First-principles data

According to r2SCAN+rVV10, the reaction O-H* + B(OEt)3 → O-B(OEt)2* + EtOH (first ligand exchange) on α-Al$_2$O$_3$(0001) bearing 15.3 bridging OH per nm² (hydroxylated) (calculated in a cell of 1.37 square nanometers) (remark: charges from the smooth valence density) has an effective Bader charge at the TS geometry of the B atom taking part in the reaction of 2.41 e.
At the r2SCAN+rVV10 level, the reaction O-H* + BH3 → O-BH2* + H2 (first ligand exchange) on hydroxylated monoclinic HfO2(-111), with 2.3 terminal OH and 2.3 bridging OH per nm² (1.31 nm² cell) (remark: other bonds change too; charges from the smooth valence density) shows an effective Bader charge at the TS geometry of the B atom taking part in the reaction of 1.99 e.